Calculated properties

crystal, symmetry, system, theory, remark, isotropic ²⁹Si hyperfine coupling a [MHz], axial ²⁹Si hyperfine coupling b (A∥ = a + 2b) [MHz]
β-trisilicon tetranitride, -, "nitrogen–silicon divacancy (Vac_N–Vac_Si), charge +1, spin 1, on the N site with 3 Si at a mean 1.73 Å, about C1 symmetry, nucleus: Si with 4 N at 1.70 to 1.75 Å, 1.7 Å from the atom with the most spin", DD-PBE0 on HSE06 geometries, the isotropic part lacks core polarization, 13.8, -0.94
4H-carborundum, P6_3mc, "fluorine–vacancy defect pair (F_C–Vac_Si), 4H polytype, charge 0, spin 1/2, on the hexagonal site of C and the quasi-cubic site of Si, about C1 symmetry, nucleus: Si with 4 C at 1.83 to 1.90 Å, 1.83 Å from the atom with the most spin, the highest in isotropic coupling's size of 3 such", DD-PBE0 on HSE06 geometries, the isotropic part lacks core polarization, 28.3, 0.82
hafnium orthosilicate (HfSiO4), I4_1/amd, "hafnium vacancy defect (Vac_Hf), charge -3, spin 1/2, about Cs symmetry, nucleus: Si with 4 O at 1.58 to 1.66 Å, 3.24 Å from the atom with the most spin", HSE06, this charge is never the stable one; the isotropic part lacks core polarization, 0.73, -0.35
quartz (silicon dioxide), P3_221, "hydrogen–oxygen defect pair (H_i–O_i), charge 0, spin 1/2, about C1 symmetry, nucleus: Si with 4 O at 1.60 to 1.64 Å, 2.68 Å from the atom with the most spin", DD-PBE0 on HSE06 geometries, the isotropic part lacks core polarization, 6.77, -0.64
diamond cubic elemental silicon, Fd-3m, "arsenic–vacancy pair (E center) (As_Si–Vac_Si), charge 0, spin 1/2, about Cs symmetry, nucleus: Si with 4 Si at 2.36 Å, 5.92 Å from the atom with the most spin, mean of 2 alike", HSE06, the isotropic part lacks core polarization, -11.4, -1.92
sinoite (disilicon dinitride oxide), -, "carbon–vacancy defect pair (C_N–Vac_N), charge -1, spin 1/2, about C1 symmetry, nucleus: Si with 1 O at 1.66 Å, 1 N at 1.75 Å and 1 C at 1.76 Å, 2.99 Å from the atom with the most spin", PBEsol on HSE06 geometries, the isotropic part lacks core polarization, -257, -16.2
zinc-blende SiGe, F-43m, "P on Si's site next to interstitial H, an ordered alloy, charge +1, spin 1/2, about C3v symmetry, nucleus: Si with 4 Ge at 2.39 to 2.40 Å, 5.79 Å from the atom with the most spin, mean of 3 alike", PBEsol on HSE06 geometries, this charge is never the stable one; the isotropic part lacks core polarization, -21.4, -2.08